Computed values

We ran HSE06 on triclinic BiRhF8 (No. 2) and found that its computed lowest direct bandgap is 2.17 eV.